Calculated properties

| formula | symmetry | case | theory | volume per atom [Å^3/atom] |
|---|---|---|---|---|
| AgBi2F8 | C2/m | at 20 gigapascals | DFT-r2SCAN | 11.0 |